At the r²SCAN level, orthorhombic AlGa3Sr2 in Fmmm shows a Sr 4d projected DOS at the Fermi level (states/eV per Sr atom) of 0.41, a Ga 4s projected DOS at the Fermi level (states/eV per Ga atom) of 0.007, a Ga 4p projected DOS at the Fermi level (states/eV per Ga atom) of 0.40 and an Al 3p projected DOS at the Fermi level (states/eV per Al atom) of 0.39. According to r2SCAN+rVV10 shifted to the HSE06 gap, monoclinic C12H12Br2CuN2 in C2/c has a static refractive index n(0) of 1.85, a high-frequency dielectric constant ε∞ of 3.41, a n at 589 nm of 1.90, a Δn(λ → ∞) of 0.376, a Δn at 589 nm of 0.420 and a νd of 21.